Task: estimate the r²SCAN+rVV10 result for tetragonal Ba₄Se₃Te (I4/mmm, #139).
Answer: nearest neighbours (Ba–Se) 3.24 Å and nearest neighbours (Ba–Te) 3.36 Å

Task: estimate the r2SCAN result for Rh3InAl2 (P4/mmm).
Answer: elastic constant (C11) 344 GPa, elastic constant (C12) 102 GPa, elastic constant (C13) 148 GPa, elastic constant (C33) 273 GPa, elastic constant (C44) 101 GPa and elastic constant (C66) 92.4 GPa